Simulation summary

Compound; Case; Method; Remark; Result
amorphous 1:3:2 indium-gallium-zinc oxide; "O atom (neighbours Ga at 1.94 Å (which has 4 O), Zn at 1.98 Å (4 O), Ga at 1.99 Å (6 O); 2.19 Å from the defect) at an O vacancy (charge 0; the missing O was bonded to 3 Ga; nearest metals Ga at 1.6 Å, Ga at 2.5 Å, Zn at 2.6 Å, Ga at 2.6 Å and Ga at 3.3 Å)"; HSE06 ΔSCF on r2SCAN geometries; "not checked against measurements; a learned potential made the glass"; O 1s core-level shift (CLS) from the mean O binding energy in the pristine film -0.14 eV
clean (010) surface of the β polymorph of Ga2O3; band of the umbrella of CH3 bonded to Si (3 modes per cell) at the reacting site after the step SiMe3(NMe2) → SiMe3* + NMe2*, 1.4 nm² per periodic cell; r2SCAN+rVV10; "such values missed their lab check in r2SCAN+rVV10; the product may have lower forms"; "intensity-weighted band centre (harmonic) 1264 cm-1; harmonic vibrational frequency upon H-to-D isotopic substitution 1004 cm-1"
reaction Ni(CH2CHCH2)(Cp)* → Ni(CH2CCH2)(Cp)* + H* on Ni-terminated δ-Ni2Si(100) (axes b < a < c) precovered with 1.9 CH2CHCH2 per nm²; slab cell with a surface area of 1.05 nm²; optB88-vdW//rev-vdW-DF2; "the same calculation in rev-vdW-DF2 missed its lab check on clean surfaces' barriers; the layer rearranges into a higher form than its reference, and a lower one may exist; close to its periodic image, so may depend on the cell's size; DFT didn't follow the whole path"; transition-state energy referenced to the vapor-phase reactant -0.69 eV
amorphous In-Ga-Zn oxide (In:Ga:Zn = 3:1:1); "Ga atom (bonded to 5 O; 2.58 Å from the defect) at an O vacancy holding two H (charge +2; as one H on metal and a hydroxyl; the missing O was bonded to 4 In; nearest metals In at 2.1 Å, In at 2.5 Å, In at 2.6 Å, In at 3.1 Å and In at 3.7 Å)"; r²SCAN; "such values missed their lab check; a learned potential made the glass"; "C_Q(⁷¹Ga) 24.8 MHz; asymmetry ηQ of the quadrupole coupling tensor 0.41"
A-lanthanum oxide; O self-interstitial complexed with Zr on the La site, charge +2, spin 1/2, about C1 symmetry, nucleus: O with 1 O at 1.33 Å, 1 Zr at 2.33 Å and 3 La at 2.57 to 2.97 Å, part of the defect and with the most spin; r2SCAN on HSE06 geometries; the sign means little, as η is near 1; electric quadrupole interaction constant eQV_zz/h of O-17 13.6 MHz
initially clean rutile SnO2(110) with 2.3 adsorbed HBr molecules per nm²; 1.29 nm² slab cell; r2SCAN+rVV10; "from a provisional projection; sensitive to the slab's thickness"; "mean ICOHP per H-O bond, added H with 1 O neighbors -8.98 eV; ICOBI_avg (H–O) for added H with 1 H–O bonds 0.74"
the reaction CF2C(O)CHC(CF3)O* → CF2C(O)CC(CF3)O* + H* on Al/Cu-terminated η2-CuAl(001) (axes b < c < a); -; harmonic transition-state theory on optB88-vdW//rev-vdW-DF2; the same calculation in rev-vdW-DF2 missed its lab check on barriers; "log10 of the forward rate constant in s⁻¹ at 200 °C -3.7; log10 of the forward rate constant in s⁻¹ at 300 °C -0.7; log10 of the forward rate constant in s⁻¹ at 400 °C 1.5; log10 of the reverse rate constant in s⁻¹ at 300 °C, per site at unit coverages 3.4"
cubic gallium phosphide; antisite P on the Ga sublattice, N↑ − N↓ equivalent to 0 μB at q = 0 and 1 μB at q = -1; DD-r2SCAN; such values missed their lab check; FWHM at 0 K of the luminescence from hole capture by a centre of charge -1 0.20 eV
Mo on Si's site near the interface of amorphous SiO2 on monolayer MoS2; 3.1 Å into the amorphous SiO2 from interface 2, at a site bonded to 4 O; TASK; "one site in one model; includes a wider rearrangement of the stack; the defect moves or rebonds away from this site; not converged with the cell's size; the same calculation in HSE06 missed its lab check"; disproportionation energy U_eff for 2 D^q → D^(q+1) + D^(q−1), q = 0 2.36 eV
gas-phase conversion of Ru(dmbd)(CO)2 into RuH(dmbd)(PH2)(CO)2 through oxidative addition of PH3; dmbd: 2,3-dimethylbutadiene; ωB97X-D3(BJ); a species has a lower, rearranged form; partial charge on the product's ruthenium atom (Hirshfeld scheme) 0.27 e
clean InP(001)-2×4 with mixed dimers; "reaction As(CH3)3(g) → As(CH3)2* + CH3* (dissociative adsorption; As(CH3)2 goes to the P atom and CH3 to the In atom) at the two atoms of one dimer (bare In and bare P), A_cell = 2.77 nm²"; rev-vdW-DF2//r2SCAN+rVV10; not checked against measurements; "ΔE_ads of the pre-reaction complex (negative when bound) -0.76 eV; reaction energy relative to the separated reactants -0.75 eV"
an O vacancy in amorphous In-Ga-Sn oxide (In:Ga:Sn = 4:1:1); Fermi level at the conduction band minimum, against ½O2; HSE06; "a learned potential made the glass; not checked against measurements; some of its traps are shallow in r2SCAN, and may ionise in a larger cell"; σ of the defect formation energy E^f over all sampled sites for q = 0 0.47 eV
(01-12) GaF3 at the fivefold site; top Ga atom (originally bonded to 5 F) carrying 1 PEt3, 2.01 nm² slab cell; r2SCAN+rVV10; a state may be metastable; "Bader atomic charge of Ga 1.95 e; total Bader charge of the ligands 0.51 e; displacement of the Ga atom away from the surface 0.44 Å; shortest bond distance from the Ga atom to the surface 1.91 Å; residual coordination number of the Ga atom to the surface 5"
clean Ta(110); "reaction Co(C5H5)(CO)* → Co(C5H5)* + CO* (further dissociation; following CoCp(CO)2 → Co(C5H5)(CO)* + CO*; the grafted Co is bonded to four Ta of the surface), in-plane supercell area 1.23 nm²"; rev-vdW-DF2//r2SCAN+rVV10; not checked against measurements; reaction energy (negative = exothermic) -0.08 eV
Hf hopping along the Cu/TiN coincidence interface (Cu(111) ∥ TiN(111), N-terminated); 4:3 lattice match, 30° rotation, strains of -2.4% and -2.4% in TiN; RPBE; "the same calculation in r2SCAN missed its lab check; an idealized interface"; "migration energy of the Hf–vacancy pair on Cu sites along [-101] 3.58 eV; migration energy of the Hf–vacancy pair on Cu sites along [1-21] 3.58 eV"
single titanium adatom on copper (100) subjected to 1.5% in-plane biaxial compression; -; RPBE; the same calculation in r2SCAN+rVV10 missed its lab check on metal adatoms; ΔE_ads from the free atom (negative = exothermic) -3.073 eV